hydroxylated m-ZrO2(-111) at a bridging OH coverage of 4.5 nm⁻², surface O atom (bonded to 2 Zr, and to Zr of the adsorbate; 0.3 Å below the adsorbate-free surface's top heavy atom; one of 2 alike) beside the adsorbed product of the step O-H* + (O)2Zr(C5H5)(NMe2)* → (O)3Zr(C5H5)* + HNMe2 (earlier: ZrCp(NMe2)3 binds at O-H and loses NMe2 as HNMe2, then the grafted group loses NMe2 as HNMe2 to another O-H), coverage 0.75 per nm²
functional: r²SCAN+rVV10
remark: the product may have lower forms
O-Zr bond length (min): 2.19 angstrom
largest bond length d(O–Zr): 2.22 angstrom
length of the O-Zr bond to the adsorbed species: 1.98 angstrom